| Formula | Space group | Case | experiment | Functional | Calculated direct band gap [eV] |
|---|---|---|---|---|---|
| 3C-SiC | F-43m | - | smallest direct gap = 6.0 eV (3C, 298 K) | HSEsol | 5.69 |
| Ba₆Al₄(B₆O₁₃)(B₆O₁₄)(BO₃)₂ | P1̄, #2 | - | - | HSE06 hybrid DFT | 6.25 |
| CaWO₄ (calcium tungsten oxide) | I4₁/a, #88 | on the r2SCAN structure | - | an optimally tuned hybrid with spin-orbit coupling | 6.57 |
| GaF3 | R-3c | on the r2SCAN structure | band gap = 9.8 eV | G₀W₀@r²SCAN | 10.21 |
| CuSe₃Br | Pmna, #53 | - | - | PBE+D3 | 0.86 |
| MnWO4 | P2/c | - | - | B3LYP | 3.80 |
| zinc-blende gallium antimonide | F4̄3m, #216 | on the r2SCAN+rVV10 structure | band gap = 0.68 eV (zinc-blende, direct) | HISS | 1.20 |
| orthorhombic ZnSiN2 | Pna21 | - | - | HSE06+D3 | 5.35 |